Simulation summary

Compound  System  Theory  Remark  Metastable trap level E<sub>t</sub> − E<sub>v</sub> (4-/3-) [eV]  Metastable trap depth E<sub>c</sub> − E<sub>t</sub> (4-/3-) [eV]
ferroelectric orthorhombic hafnium(IV) oxide  Sc replacing Hf next to Ta replacing Hf  HSE06  some electrons of Sc_Hf–Ta_Hf(-4) may be the host's own  5.38  0.71